Calculated properties

DD-RSH-CAM run on ZnMgSe2 in P-4m2, B replacing Se, atomically ordered alloy finished: 300 K emission peak width (FWHM) for capture of a VBM hole by the -1 charge state = 0.46 eV
PBEsol on HSE06 geometries run on diamond (carbon), Mg-N pair (Mg_C–N_C), charge 0, spin 1/2, about Cs symmetry, nucleus: Mg with 1 N at 1.80 Å and 11 C at 1.84 to 2.57 Å, part of the defect, 1.87 Å from the atom with the most spin (remark: not a gapped ground state in this method) finished: e²qQ/h for ²⁵Mg = 15.5 MHz, atomic spin population (Voronoi partitioning) = 0.066 electrons
ωB97M-V/SMD//B3LYP-D4 run on H2O2 attack on the Ge–O bond of Ge(OH)F2–OSiH3, a cluster model of the oxide of SiGe, in aqueous solution, with the O–O bond of H2O2 retained, with 3 extra explicit water molecules and 1 M etchant, via an associative route (remark: this method missed its lab check; the change with temperature is unreliable; another of the molecules may react from a side branch more easily) finished: effective activation Gibbs energy at 80 °C (maximum rise above the lowest preceding minimum, reactants and off-path minima included) = 43.9 kJ mol⁻¹, common logarithm of the transition-state theory (TST) rate per bond per second in 1 molar etchant at 80 °C = 6.4
HSE06//r2SCAN+rVV10 run on HBr/α-Al2O3(1-102) adsorption system (6.6 molecules nm⁻², initially clean surface), reaction HBr(g) → HBr(surface, split or whole), cell area 1.22 nm² (remark: not checked against measurements; a rebuilt layer, which a real surface needn't reach) finished: coverage-averaged reaction energy, 0 → this coverage = -1.39 eV, incremental reaction energy, averaged from 4.1 per nm² up to this coverage = -0.84 eV
rev-vdW-DF2 run on a bilayer of GaSe-type In2SSe (S-In-In-Se from the bottom) on InSe midway between AbbA BaaB and AbbA CbbC stacking, sites lettered from the bottom, anions in capitals, strained to a common lattice (remark: not checked against measurements) finished: dipole potential step (upper vacuum relative to lower vacuum) = 174.2 mV
ωB97X-D3(BJ) run on the reactant complex of the gas-phase ligand exchange MoHCp(CO)3 + Al(CH3)3 → Mo(CH3)Cp(CO)3 + AlH(CH3)2, singlet finished: d(Al–H) for the bond formed by the reaction = 1.92 Å, Mayer bond order for the aluminum–hydrogen bond established in the course of the reaction = 0.15
r2SCAN meta-GGA run on vacant O site near the junction of HfO2 with the (001) surface of Si, 6.5 Å into amorphous HfO2 from interface 1, the upper Si(001) face against HfO2 (remark: one site in one model; a lower structure may be missing; the same calculation in HSE06 missed its lab check) finished: energy of the +2/+1 charge transition level above the valence-band maximum of silicon = 0.60 eV
rev-vdW-DF2 run on bare GaN(10-10) surface, ordered monolayer of the thiol C10H5F17S (R-SH → RS* + H*, R = 1H,1H,2H,2H-perfluorodecyl, H* on a surface anion), 3.04 molecules per square nanometre, with 1 in the computational cell (remark: this kind of calculation missed its lab check; such changes were mostly too negative) finished: work function shift relative to the uncoated surface, from the vacuum potential step in the absence of band bending = 0.16 eV
r2SCAN+rVV10 run on otherwise H-passivated Si(001)-2×1 surface with non-rebonded SB steps, reaction Ge2H6(g) → GeH3* + GeH3* (dissociative adsorption) at two neighbouring atoms of a step's edge (bare Si and bare Si), surface supercell of 4.73 nm² finished: length of the shorter of the two newly formed Ge–Si bonds in the product = 2.39 Å, Ge–Si bond distance in the final state (FS) for the longer of the two new bonds = 2.39 Å
harmonic transition-state theory on optB88-vdW//rev-vdW-DF2 run on the reaction MoH2Cp2* → MoH2(Cp)* + (Cp)* on Si-terminated tetragonal MoSi2(112) precovered with 3.6 N(CH3)2 per nm², 1.65 nm² cell (remark: the same calculation in rev-vdW-DF2 missed its lab check on clean surfaces' barriers; a lower path may have been missed; DFT didn't follow the whole path; may be too fast, as any rise to the separated fragments isn't counted) finished: log10 kf(200 °C) in s⁻¹ = -4.1, log10 kf(300 °C) in s⁻¹ = -1.0, log10 kf(400 °C) in s⁻¹ = 1.2, log10(reaction probability per collision from the gas) at 300 °C, site blocking by the layer ignored = -13.3
HSE06 hybrid DFT run on AlN (aluminium nitride), Co replacing Al, charge 0, spin 2, about Cs symmetry, nucleus: Co with 4 N at 1.93 to 1.96 Å, part of the defect and with the most spin finished: atomic spin population (Voronoi partitioning) = 3.037 electrons, net s-electron spin within the atom's projector augmented-wave sphere = 0.003 electrons, PAW-sphere p spin population of the atom = 0.103 electrons, Nd↑ − Nd↓ in the atom's PAW sphere = 2.875 electrons
LAK on r2SCAN geometries run on amorphous In-Ga oxide (In:Ga = 1:2), O vacancy with one H 2.4 Å away (charge 0; as H on metal; the missing O was bonded to 2 In and 1 Ga; the metals nearest to the vacant site are Ga at 1.7 Å, In at 2.0 Å, In at 2.6 Å, In at 3.1 Å and Ga at 3.5 Å) (remark: not checked against measurements; a learned potential made the glass; this form is never the stable one in HSE06) finished: standard deviation of the complete electron paramagnetic resonance line shape from hyperfine coupling to indium, gallium and hydrogen nuclei = 141.1 mT, standard deviation of the full EPR spectrum due to In, Ga and H hyperfine splittings excluding the largest-contributing nucleus = 15.5 mT, unpaired-spin participation ratio relative to the cell size (about 180 atoms) = 0.025
harmonic transition-state theory on rev-vdW-DF2 run on reaction Co(tmeda)Cl2* → Co(tmeda)Cl* + Cl* on Co/Si-terminated CoSi(100) precovered with 3.8 I per nm², 1.56 nm² cell, tmeda: tetramethylethylenediamine (remark: this method missed its lab check on clean surfaces' barriers; the search may have missed a lower arrangement of the layer; may be too fast, as any rise to the separated fragments isn't counted) finished: log10 kf(200 °C) in s⁻¹ = 8.1, log10 kf(300 °C) in s⁻¹ = 8.8, log10 kf(400 °C) in s⁻¹ = 9.3
HSE06 hybrid DFT run on an O vacancy with 2 N in place of 2 O beside it near the interface of amorphous HfO2 on amorphous In2O3, 6.5 Å into the amorphous In2O3 from interface 1 (remark: one site in one model; a lower structure may be missing; involves a charge at which two N have bonded as N2 or its anion; the defect moves or rebonds away from this site; includes a wider rearrangement of the stack; not checked against measurements) finished: ΔE_pass vs. gas-phase N2 and O2 molecules, negative if exothermic, EF at the mid-gap of a-In2O3 = -0.14 eV
DFT (PBEsol) run on RP-phase Ca5Sn4O13, unstressed polar Cmc2₁ phase, ideal Ruddlesden-Popper axes with a ≤ b (remark: the same calculation in r2SCAN+rVV10 missed its lab check) finished: frequency of the soft mode polarized along a = 182 cm^-1, soft-mode frequency ωs in the b direction = 182 cm^-1, soft-mode frequency along the c axis = 103 cm^-1, fraction of the a-axis ionic permittivity due to the soft mode = 0.13, soft-mode dielectric strength normalised to the sum over all polar phonons (E ∥ b) = 0.13, soft-mode dielectric strength normalised to the sum over all polar phonons (E ∥ c) = 0.22
DFT (PBEsol) run on diffusion of the Si vacancy along the Σ3 (112)[1-10] symmetric tilt grain boundary in fluorite CoSi2 (remark: not checked against measurements) finished: segregation energy relative to the same defect in bulk CoSi2 (negative = favourable) = -0.81 eV
rev-vdW-DF2 run on NH3* dissociation to NH2* + H* on PF3/Ru(0001) with 2.9 PF3 species/nm², A = 1.02 nm² (remark: this method missed its lab check on clean surfaces' barriers; any barrier to entering the layer is left out) finished: apparent activation energy relative to the gas-phase reactant = -0.11 eV
r2SCAN meta-GGA run on MoP (molybdenum monophosphide) in P-6m2, free-standing (11-20) slab, 0.65 nm thick,, 4 layers of atoms, upper face decorated with ordered chlorine adatoms at an areal density of 5.6 nm⁻² (remark: magnetic here, unlike the bulk, perhaps spuriously; functionals differ widely on its moments) finished: largest local magnetic moment on any atom = 1.19 μ_B, lowest site magnetic moment (largest moment taken as positive) = -0.39 μ_B, sum of local magnetic moments per 9-atom cell = 0.89 μ_B
DD-PBE0 on HSE06 geometries run on β-Ga2O3 in C2/m, Li on Ga's site next to Sn on Ga's site, charge +1, spin 1, on the Ga site with 4 O at a mean 1.84 Å and the Ga site with 6 O at a mean 2.00 Å, about Cs symmetry, nucleus: Ga with 6 O at 1.93 to 2.07 Å, 2.01 Å from the atom with the most spin, mean of 2 alike (remark: the isotropic part lacks core polarization) finished: isotropic hyperfine parameter a(⁶⁹Ga) = -28.7 MHz, dipolar hyperfine coupling T(⁶⁹Ga) (A∥ = A_iso + 2T) = -0.30 MHz
r2SCAN on HSE06 geometries run on h-BN in P63/mmc, Be on B's site next to Be on B's site, at the measured lattice, charge -1, spin 1/2, about C2 symmetry, nucleus: N with 3 B at 1.43 to 1.47 Å, 2.44 Å from the atom with the most spin, mean of 2 alike (remark: in a test radical the isotropic part was over 25% off the all-electron value) finished: isotropic hyperfine parameter A_iso of ¹⁴N = 3.94 MHz, dipolar hyperfine coupling T of ¹⁴N (A∥ = A_iso + 2T) = 2.05 MHz
TASK on r2SCAN+rVV10 geometries run on short-circuited capacitor of (100)-oriented tetragonal HfO2 (space group P42/nmc) with (0001)-oriented ruthenium electrodes, 8 cation planes thick, clamped to the polar phase's lattice, pseudocubic indices, fourfold axis in the plane along the polar phase's long axis, hcp Ru strained to fit the film, abrupt single-domain model (remark: the same calculation in HSE06 missed its lab check; the electrode is strained by up to 6.4%; the film's middle turned polar) finished: mean electron SBH of the two contacts = 2.80 eV, average p-type Schottky barrier height of the two interfaces = 3.00 eV
transition-state theory with Eckart tunneling on r2SCAN-D4//ωB97X-D3(BJ) run on the gas-phase abstraction B(CH3)3 + CH3 → B(CH2)(CH3)2 + CH4 finished: log₁₀[k∞(100 °C)/(cm³ molec⁻¹ s⁻¹)] = -15.8, log₁₀[k∞(200 °C)/(cm³ molec⁻¹ s⁻¹)] = -15.2, log₁₀[k∞(300 °C)/(cm³ molec⁻¹ s⁻¹)] = -14.8, log₁₀[k∞(400 °C)/(cm³ molec⁻¹ s⁻¹)] = -14.4
r2SCAN+rVV10 run on (2×1)-reconstructed Ge(100) surface with one OH/H pair on every dimer and all OH on the same side of the row, etch step (*Ge)2(*GeH)Ge(OH) + HBr(g) → (*Ge)(*GeH)GeBr(OH) + *GeH (HBr breaking the Ge-Ge back bond), Ge site (starting bonds O 1.80, Ge 2.44, Ge 2.45, Ge 2.52 Å) whose 2.44 Å bond is broken, cell area 1.28 nm² finished: ZPE correction to the reaction energy (separated reactants → product) = 0.07 eV
HSE06 on r2SCAN geometries run on amorphous Ga-Zn oxide (Ga:Zn = 1:2), O atom (bonded to 1 Ga and 2 Zn; to 2 Ga and 2 Zn without the defect; 1.92 Å from the defect) at an O vacancy (charge +2; the missing O was bonded to 1 Ga and 3 Zn; nearest metals Zn at 2.3 Å, Zn at 2.4 Å, Zn at 2.7 Å, Ga at 3.0 Å and Ga at 3.5 Å) (remark: such values missed their lab check; a learned potential made the glass) finished: ¹⁷O quadrupole coupling constant (C_Q) = 5.08 MHz
r2SCAN+rVV10 run on an In dangling bond (backed by two P and one O) near the interface of Al2O3 on In-terminated InP(001), 0.4 Å into the InP from interface 2, the lower cation-terminated (001) face of InP against Al2O3, total charge 0, reaction: In-H + H2O → In-OH + H2 (remark: one path at one site in one model; an end point may not be fully relaxed; the path dips below its start; not checked against measurements) finished: initial-state energy EIS referenced to the isolated neutral passivated dangling bond and H2O(g) = -0.78 eV
G0W0@ωB97X-D3(BJ)//ωB97X-D3(BJ) run on gaseous BF(NH2)2, name: diaminofluoroborane (remark: not checked against measurements) finished: IE of occupied level 9, numbered from the top with degenerate levels merged = 27.1 eV, IE of occupied level 10, numbered from the top with degenerate levels merged = 27.8 eV, IE of occupied level 11, numbered from the top with degenerate levels merged = 36.9 eV
HSE06 on r2SCAN geometries run on In-Ga-O in the amorphous phase (In:Ga at. ratio 1:5), Ga atom (bonded to 4 O; 3.21 Å from the defect) at interstitial H (charge -1; as a hydroxyl; nearest metals Ga at 2.5 Å, Ga at 2.5 Å, Ga at 2.6 Å, Ga at 2.6 Å and Ga at 3.0 Å) (remark: such values missed their lab check; a learned potential made the glass; metals trap two of the electrons, and in HSE06 such forms are almost never as stable as charge +1) finished: ⁷¹Ga quadrupole coupling C_Q (eQV_zz/h) = -17.5 MHz
RPBE//r2SCAN+rVV10 run on (10-14) FeCl2 surface, reaction Fe* + Cl* + HI(g) → FeI* + HCl(g) at a top Fe atom (originally bonded to 5 Cl), cell area 1.50 nm² (remark: not checked against measurements; its electronic state is in doubt) finished: reaction energy of the ligand uptake step = 0.01 eV
LAK on r2SCAN geometries run on orthorhombic MgZnO2 (Pmc2₁) doped with Sb at 3.12% of the Zn sites, i.e. 6.6×10²⁰ Sb per cm³, ordered alloy, neutral dopant supercell, cell not relaxed after doping (undoped r2SCAN lattice), m site, no spin-orbit (remark: the same calculation in HSE06 missed its lab check; another form is close in energy, and other methods may prefer it) finished: theoretical doping-induced band gap change between the host-like band edges = 0.242 eV
r2SCAN+rVV10 with HSE06 band edges run on Mg3CdTe4 in P-43m, Fe on Mg's site, an ordered alloy (remark: this method missed its lab check) finished: maximum stable charge state, q_max = 1 e, lowest stable charge state = -1 e
DFT (PBEsol) run on adsorbed Ru monomer on Au(111) stretched biaxially by 3% (remark: not checked against measurements; the adatom is metastable, as it's lower once it enters or rearranges the surface) finished: lowest hopping diffusion barrier = 0.121 eV
DD-PBE0 on HSE06 geometries run on 4H-SiC in P63mc, Ga on Si's site next to interstitial H, 4H polytype, charge -1, spin 1/2, on the quasi-cubic site of Si, about Cs symmetry, nucleus: Si with 4 C at 1.85 to 1.90 Å, 3.9 Å from the atom with the most spin, mean of 2 alike (remark: this charge is never the stable one; the isotropic part lacks core polarization) finished: isotropic hyperfine constant a(²⁹Si) = -32.5 MHz, silicon-29 dipolar hyperfine coupling constant (A∥ − A_iso)/2 = -4.02 MHz